First-principles data

Formula; Space group; Case; Theory; Result
cubic hafnium tungsten carbide Hf₃WC₄; Pm3̄m, No. 221; -; DFT (PBEsol); ΔE_f -0.7 eV atom⁻¹
Hg2SSe; P3m1; -3.6% biaxial strain in the (0001) plane; Stillinger-Weber (force field); min. optical phonon freq. at Γ (imag. as negative) 49.41 1/cm
monoclinic GeSiN₂O; Cm, No. 8; -2.25% biaxial strain in the (100) plane, other dimensions held; DFT (r2SCAN); electron band mass 0.42 mₑ
Ta3Mo2CrN6; C2/m; -2.25% biaxial strain in the (001) plane; PET-OMat-S (machine-learned potential); atomic volume 10 Å³/atom